DFT results

Crystal; Space group; System; Theory; Density of states within about 0.2 eV of the Fermi level [states/eV per atom]
PbMg2SbBr3; #123; P = 1 GPa; RPBE; 0.124